| Formula | Space group | Functional | Hole effective mass m_h* harmonically averaged over directions [m_e] |
|---|---|---|---|
| monoclinic AlGaN6Sc4 | C2/m | DFT-PBEsol | 0.435 |